Calculated properties

perovskite BaZrO3 with 1 Y for Zr and 1 interstitial H in 8 formula units (lowest arrangement found, stress-free, space group P1) was studied in r2SCAN+rVV10 (remark: not checked against measurements), where its average bond length d_av of Ba equals 2.937 Å, its shortest Ba bond length equals 2.687 Å, its effective number of neighbours coordinating barium equals 11.0, its maximum atomic displacement of Ba relative to its ideal position equals 0.12 Å, its average bond length d_av of Zr equals 2.106 Å and its shortest Zr bond length equals 1.962 Å.
Within PBE0-D3(BJ)/SMD//B3LYP-D4, the aqueous cleavage of the Si-C bond of Si(OH)3-CH2Si(OH)3 (a cluster model of SiC or SiCO) by acid hydrolysis with H3O⁺ (3 further explicit waters, etchant at 1 mol/L, dissociative path) (remark: this method missed its lab check; no saddle was found, so a constrained structure stands in for it; probably too high, as the hydronium must stay beside the bond) is found to have a third transition-state free energy at 25 °C for silicon–oxygen bond formation with hydrogen transfer, referenced to infinitely separated reactants of 147.6 kJ mol⁻¹.
A Ru atom (bonded to 4 O, and to 2 O of the surface) of intact adsorbed RuO4 on hydroxylated monoclinic HfO2(-111), with 2.3 terminal OH, 2.3 bridging OH and 2.3 H2O per nm² (coverage 0.76 per nm²) was studied in HSE06 ΔSCF on r2SCAN+rVV10 geometries (remark: not checked against measurements; a bond of the surface opens; less sure, as electrons probably drifted into a level that the hole pulls down; less sure for a transition metal in a compound), where its ΔBE(Ru 3d5/2) vs. gas-phase RuO₄ (reference Ru bonded to 4 O) equals -3.20 eV.
Within HSE, As on Si's site next to interstitial Si in diamond cubic Si in Fd-3m (net spin 0 μB at charge +1 and 1 μB at charge 0) (remark: it has rearranged away from the named sites; the carrier moves to other atoms on the way, and a lower barrier may exist; one vibration describes it poorly; such barriers missed their lab check, and real ones can be far lower) is found to have a Marcus barrier for conduction-band electron capture by the +1 charge state of 0.16 eV.
Within rev-vdW-DF2, an ordered monolayer of the alcohol C10H5F17O (R-OH → RO* + H*, R = 1H,1H,2H,2H-perfluorodecyl, H* on a surface anion) on uncoated rutile-phase TiO₂(110) (2.61 molecules per square nanometre, with 1 in the computational cell) (remark: this kind of calculation missed its lab check; sensitive to the slab's thickness) is found to have a d_SAM (top uncoated-surface atom to top adsorbate atom, excl. H) of 10.2 Å.
the gas-phase silylation MoI4 + SiHCl3 → Mo(SiCl3)I3 + HI was studied in ωB97X-D3(BJ) (ωB97X-V for some structures), where its S(TS) − S(separated reactants) at 298 K and 1 bar on the triplet path equals -159.6 J/(mol K) and its zero-point energy contribution to the activation enthalpy relative to the separated reactants on the triplet pathway equals -8.8 kJ mol⁻¹.
Within DD-r2SCAN, interstitial O in monoclinic ZrO2 in P21/c (net spin 0 μB at charge +2 and 1 μB at charge +1) (remark: a lower electronic state was found; one charge is never the lowest (negative U); such values missed their lab check) is found to have a vertical PL energy, conduction band electron captured by the defect at q = +2 of 0.77 eV.
Within binary-encounter-Bethe (BEB) theory on G0W0 levels//ωB97X-D3(BJ), gaseous TeH(SiMe3) (name: hydrido(trimethylsilyl)tellurium) (remark: not checked against measurements) is found to have an electron collisional ionisation rate coefficient in a Maxwellian plasma with kT_e = 2 eV of 1.1e-15 m³/s, an electron collisional ionisation rate coefficient in a Maxwellian plasma with kT_e = 3 eV of 6.7e-15 m³/s, an electron collisional ionisation rate coefficient in a Maxwellian plasma with kT_e = 5 eV of 3.6e-14 m³/s and an electron collisional ionisation rate coefficient in a Maxwellian plasma with kT_e = 10 eV of 1.6e-13 m³/s.
the aqueous cleavage of the Ti-O bond of Ti(OH)3-OTi(OH)3 (a cluster model of TiO2) by HF (2 further explicit waters, etchant at 1 mol/L, a path on which the metal first binds the new group) was studied in ωB97M-V/C-PCM//B3LYP-D4 (remark: this method missed its lab check; the change with temperature is unreliable; the metal has fewer neighbors than in many solids, so may react far more easily than its film; the metal may hold too few waters; ωB97M-V's barriers on metals are below measured ones; forms with a further bridge, which can be much lower, were left out), where its log10 of the per-bond transition state theory rate in s⁻¹ at 80 °C in 1 M etchant equals 3.4.
the gas-phase reaction LaCp2(OtBu) → LaCp2 + OtBu was studied in a collision-limit estimate on CCSD(T)//PBE0-D3(BJ) (remark: not checked against measurements; a large T1 diagnostic), where its upper bound on log10(k∞/s⁻¹) at 200 °C equals -34.9, its upper bound on log10(k∞/s⁻¹) at 300 °C equals -25.3 and its upper bound on log10(k∞/s⁻¹) at 400 °C equals -18.7.
Within rev-vdW-DF2//r2SCAN+rVV10, the reaction NH3(g) → N(surface) + 3/2 H2(g) on initially clean Al(100) after adsorption of 12.6 N atoms per nm² (1.27 nm² slab cell) (remark: r2SCAN+rVV10 missed its lab check; a rebuilt layer, which a real surface needn't reach) is found to have a mean ΔE_rxn from zero up to this coverage of -1.34 eV.
a substitutional nitrogen impurity (N_O) in an amorphous oxide of Ga and Zn in the atomic ratio 1:1 (Fermi level at E_c, μ referenced to ½E[N₂] and ½E[O₂]) was studied in r²SCAN (remark: a learned potential made the glass; not checked against measurements, and a related check on crystals missed), where its root-mean-square deviation of the formation energy from its site average, charge +1 equals 0.39 eV and its root-mean-square deviation of the formation energy from its site average, charge -1 equals 0.28 eV.
the aqueous reaction S(O)2(OH)(OOH) + GeH4 → H2SO4 + GeH3(OH) (undissociated molecules at 1 mol/L in pure water, no explicit solvent) was studied in ωB97M-V/C-PCM//B3LYP-D4 (remark: checked against only a few measurements), where its reaction Gibbs energy Δ_rG at 25 °C equals -369.5 kJ mol⁻¹.
Within r2SCAN with HSE06 band edges, Ir on Mg's site in MgZn7Se8 in F-43m (an ordered alloy, with the pure elements as reservoirs) (remark: not checked against measurements) is found to have a ΔH_f (E_F = E_VBM + E_g/2) of 4.68 eV and a defect charge state q (E_F at midgap) of 0.00 e.
Within rev-vdW-DF2, the reaction Ti(CH3)2Cp2* + H* → Ti(CH3)2(Cp)* + CpH* on Si-terminated C49-TiSi2(021) (axes a < c < b) (remark: this method missed its lab check; the saddle is only one stage's, and another may be higher; the barrier may be far too high, as the path may not begin at the reactant's lowest pose; DFT didn't follow the whole path) is found to have a transition-state energy relative to the separately adsorbed reactants of 1.98 eV.
Within r²SCAN, He migration by the interstitial mechanism in Ti2N in P42/mnm (at the highest saddle for diffusion along [001], He next to 4 Ti and 1 N) (remark: rough, from a coarse k-mesh) is found to have a relaxation volume ΔV_rel of 3.1 Å^3.
Within r2SCAN+rVV10 with HSE06 band edges, a chlorine-on-arsenic substitution in ordered AlSb₀.₅As₀.₅ in #115 (alloy with ordered site occupancies, growth conditions best suited to forming the defect, μ_Cl − μ_Cl(elemental) = -2.47 eV, μ_As − μ_As(elemental) = -1.22 eV) (remark: not checked against measurements) is found to have a charge-state +2 formation energy (E_F at the VB maximum) of 0.69 eV, a charge-state 0 formation energy (E_F at the VB maximum) of 2.15 eV, a charge-state -2 formation energy (E_F at the VB maximum) of 5.81 eV and a ΔH_f (E_F = E_VBM + E_g/2) of 2.02 eV.
an As dangling bond backed by one each of As, Ga and In, with a NH₂ group added, near the interface of Al₂O₃ on As-terminated In₀.₅Ga₀.₅As(001) (1.3 Å inside In₀.₅Ga₀.₅As from interface 2, where its bottom As-terminated (001) surface meets Al₂O₃) was studied in HISS (remark: one site in one model; shallow levels aren't counted; a lower structure may be missing; the passivant also bonds to other atoms; its depth differs with its charge), where its thermodynamically stable charge state for all Fermi levels in the In₀.₅Ga₀.₅As gap equals 0.00 e.
Within r2SCAN+rVV10, the reaction Ti-O + NH3 → Ti-NH2 + H-O of one molecule with one Ti-O bond in amorphous SrTiO3 (at one 1.92 Å bond picked as typical, with the attacked Ti bonded to 5 O, and the leaving O to 3 Ti and 2 Sr at angles of 84°, 92°, 102° and 114° to the bond) (remark: this method missed its lab check on reaction energies; a learned potential made the glass; other bonds change too; the search is unsure in glasses with a metal; the attacked bond doesn't fully break) is found to have a ΔG_rxn (25 °C, each gas at 1 bar) of 1.68 eV, a ΔG_rxn (400 °C, each gas at 1 bar) of 2.33 eV and a ΔG_rxn (900 °C, each gas at 1 bar) of 3.16 eV.
Within r²SCAN, an O atom (bonded to 2 In, 1 Ga and 1 Zn; 3.31 Å from the defect) at interstitial H (charge +1; as a hydroxyl; nearest metals Ga at 2.4 Å, Ga at 2.7 Å, Ga at 2.7 Å, Ga at 3.4 Å and In at 3.5 Å) in amorphous phase of In-Ga-Zn-O with 2:3:1 cation stoichiometry (remark: such values missed their lab check; a learned potential made the glass) is found to have a ¹⁷O quadrupolar coupling constant C_Q of -3.67 MHz and an EFG asymmetry parameter η of 0.44.
Within RPBE//rev-vdW-DF2, SiHF₃ adsorbate on the Si-terminated (021) surface of ZrSi₂ (axis setting c < a < b) (remark: the same calculation in rev-vdW-DF2 missed its lab check) is found to have an adsorption energy (negative values indicate binding) of 0.07 eV and a formation energy w.r.t. HF(g) + SiH₄(g) + H₂(g) of -3.45 eV.
Within rev-vdW-DF2, the band of the C-H stretch of CH3 bonded to three Mo (the 2nd highest in wavenumber of 3 such; one mode per cell) at the reacting site after the step InMe3 → InMe2* + Me* on bare Mo(110) (1.1 nm² cell) (remark: not checked against measurements; the product may have lower forms) is found to have an infrared intensity I_⊥ (per cell, field perpendicular to the surface plane) of 0.1 km/mol.
Within transition-state theory on ωB97M-V//r2SCAN+rVV10, the etch step *Ga + *OH + HF(g) + NH3(g) → *Ga-F + H2O(g) + NH3(g) (HF turning OH into H2O, with NH3 as the proton's relay) on GaAs (110) slab with every top Ga bonded to one OH and every top As to one H (1.35 nm² slab cell) (remark: not checked against measurements; a lower path may exist; the products lie above the transition state; the surface is metastable, as it has a lower form) is found to have a log10 of the kinetic constant in s⁻¹ for the adsorbed molecule passing over the barrier at 25 °C of 8.2, a log10 of the kinetic constant in s⁻¹ for the adsorbed molecule passing over the barrier at 250 °C of 9.8 and a log10 of the kinetic constant in s⁻¹ for the adsorbed molecule passing over the barrier at 600 °C of 10.6.
SiH3 adsorbed on Si-terminated TaSi2(10-12) precovered with 3.9 N(CH3)2 per nm² (1.53 nm² cell) was studied in RPBE//rev-vdW-DF2 (remark: the same calculation in rev-vdW-DF2 missed its lab check on clean surfaces; the surface itself rearranges; the layer rearranges into a higher form than its reference, and a lower one may exist), where its formation energy with SiH₄(g) and H₂(g) as reference states equals 0.29 eV and its ΔE_ads relative to the clean surface (positive = weaker adsorption) equals 0.66 eV.